Simulation summary

formula & case & theory & remark & result \\
\hline
amorphous Ga-Zn oxide (Ga:Zn = 1:2) & O atom (neighbours Ga at 1.82 Å (which has 3 O), Zn at 1.92 Å (4 O), Zn at 1.96 Å (4 O); 3.38 Å from the defect) at an O vacancy holding one H (charge 0; as H on metal; the missing O was bonded to 1 Ga and 2 Zn; nearest metals Zn at 1.7 Å, Ga at 1.9 Å, Zn at 2.3 Å, Zn at 3.2 Å and Zn at 3.4 Å) & HSE06 on r2SCAN geometries & a learned potential made the glass; it may ionize in a larger cell; this form is never the stable one in HSE06 & s-channel spin population in the atom's projector augmented-wave sphere 0.006 electrons; p-orbital spin population in the atom's PAW sphere 0.062 electrons \\
substitutional Ga on the Si site near the interface of Si3N4 on the polar faces of Al0.25Ga0.75N & 1.9 Å on the a-Si3N4 side of interface 1, Al0.25Ga0.75N(0001) metal face, site bonded to 4 N atoms & HSE06 & one site in one model; the defect moves or rebonds away from this site & net spin magnetic moment in charge state -1 0.00 μB; minimum bond length at the Ga atom (Ga–N bond), charge state -1 1.769 Å; IAO-based partial atomic charge on Ga at total charge -1 0.89 e \\